Simulation summary

IrSi2 in Pnnm | HSE06 | min. optical phonon freq. at Γ (imag. as negative) 65.85 1/cm
Y2SnMoO8 in #82 | CHGNet 0.3.0+D3(BJ) (machine-learned potential) (remark: without LO-TO splitting) | top zone-centre optical mode 797 1/cm
ScZrIn6 in #123 | HSE06 (remark: doubtful: it includes the strain energy of another functional's geometry) | enthalpy of formation -0.32 eV/atom
ScCo3B2 in #191, +2% uniaxial strain along [11-20] | LDA | DOS near EF (about ±0.2 eV) 0.485 states/eV per atom | ΔE vs. the undeformed cell 4.138 meV/atom | longitudinal stress in uniaxial tension (+) or compression (−) 6.408 GPa